[r²SCAN+rVV10] YSi₃O (space group No. 164), temperature: 300: lattice thermal conductivity along the c axis at 300 K (BTE, r2SCAN) = 10.93 W/m·K
[r²SCAN+U] K₂NiO₂ (space group No. 71): incompressibility = 70 GPa
[r²SCAN+rVV10] InAl4N5 (space group P21), (10-2) surface: surface formation energy = 2.44 J m-2
[r²SCAN] ScTaIr₂BiSb (space group No. 82): E_form = -0.73 eV atom⁻¹
[r²SCAN] Pd₃Ag₂Au₃ (space group No. 119), (114) surface plane: work function φ = 5.02 eV
[DD-RSH-CAM with spin-orbit coupling] Sr2Hf3O8 (space group C2/m): calculated band gap Eg = 7.64 eV
[r²SCAN] PtBe₄Zn (space group No. 216): E_form = -0.44 eV atom⁻¹
[r²SCAN+rVV10] Cs₃VTe₄ (space group No. 62): total magnetic moment per atom = 0.00 μB per atom
[r²SCAN+rVV10] AgBr₂ (space group No. 129), (203) surface plane (remark: perhaps lowered by a distortion): surface formation energy = 0.27 J m-2
[r²SCAN] Li₂Y₆N₇ (space group No. 166): atomic volume = 13.6 Å^3/atom
[r²SCAN] Ca₂Pt₆B (space group No. 225): rigidity modulus = 50 GPa, modulus of elasticity = 138 GPa
[r²SCAN] Li3Cd (space group Pm-3m), (110) surface: surface formation energy = 0.55 J m-2
[r²SCAN] CuTiMoO₆ (space group No. 5): density = 5.00 g cm⁻³, E_coh per atom = 5.60 eV atom⁻¹
[r²SCAN] Ti4BN2 (space group Cmcm): total magnetic moment per atom = 0.00 μB per atom
[r²SCAN+rVV10] ThPt₂CdBi₂ (space group No. 122): atomic volume = 25.4 Å^3/atom
[r²SCAN] BaCr₅S₈ (space group No. 12) (remark: the magnetic order is undecided): largest site-resolved magnetic moment = 2.90 Bohr magnetons, Js = 0.00 T, magnitude of the spin polarisation P at the Fermi energy = 0.00 %, energy gain of the FM state over the most stable alternative spin configuration = -11 meV per magnetic atom
[HSE06 with spin-orbit coupling] Rb₂ZrAs₂ (space group No. 115): HSE06 direct–fundamental gap difference including SOC = 0.38 eV, Eg(HSE06) − Eg(HSE06+SOC) = 0.05 eV
[r²SCAN] Cu₂MgHfO₄ (space group No. 10), temperature: 300: lattice thermal conductivity along the most conductive direction at 300 K (BTE, r2SCAN) = 8.40 W/m·K, mean κ_lat at 300 K with no phonon–isotope scattering (r2SCAN phonon BTE) = 6.36 W/m·K, Γ_4ph/Γ_total of heat-carrying phonons at 300 K (r2SCAN, BTE) = 20.8 %, Λ50 at 300 K (phonon BTE, r2SCAN) = 14.4 nm, a-axis lattice thermal conductivity at 300 K (r2SCAN, phonon BTE) = 4.07 W/m·K, κ_lat,b (300 K, BTE, r2SCAN) = 6.45 W/m·K
[r²SCAN] Ti₂GeO₆ (space group No. 58): atomic volume = 10.1 Å^3/atom
[optB86b-vdW] NaPt₂S₃ (space group No. 166): density = 6.92 g cm⁻³, decomposition energy ΔEd (compound minus competing phases) = 9 meV per atom
[r²SCAN] Ca3Pd3Al (space group Cmcm): E_form = -0.74 eV atom⁻¹
[r²SCAN] Zn(NH₂)Cl (space group No. 33): rigidity modulus = 10.4 GPa, modulus of elasticity = 26.6 GPa
[HSE] LiAlSi₂P₄ (space group No. 82): calculated band gap Eg = 1.95 eV
[r²SCAN] MoSi2-type OsAl₂, temperature: 300: lattice thermal conductivity along the c axis at 300 K (BTE, r2SCAN) = 22.80 W/m·K